Computed values

| formula | space group | case | method | remark | ⁸⁹Y Fermi contact coupling a_iso [MHz] | Y-89 axial HFCC b (A∥ = a_iso + 2b) [MHz] |
|---|---|---|---|---|---|---|
| cubic Y2O3 | Ia-3 | Ge on Y's site next to a vacancy of O, charge 0, spin 1/2, on the Y site with 6 O at a mean 2.28 Å, about C1 symmetry, nucleus: Y with 5 O at 2.21 to 2.30 Å, 3.79 Å from the atom with the most spin | DD-PBE0 on HSE06 geometries | this charge is never the stable one; the isotropic part lacks core polarization | -54.6 | -4.96 |